Simulation summary

Task: estimate the SCAN result for tetragonal InAl (P4/mmm, tetragonal).
Answer: resistivity times mean free path, ρλ (along c) 5.346 10⁻¹⁶ Ω m²